{"formula": "Pd5Ag2Si3", "sg": "P-1, no. 2", "xc": "DFT (r2SCAN)", "mean atomic volume [Å³/atom]": 14.9}